According to PBEsol, a (010)-oriented film of Hf3Pt2PdZnIn2 (t_film ≈ 13 Å, surface ∥ parent {10-10}_hex, Al replacing the outermost In) has a mean distance to the closest neighbouring atom of 2.646 Å, a distance between the outermost atomic planes of 10.91 Å and a distance from a substituent to the closest unsubstituted atom of the slab of 2.584 Å.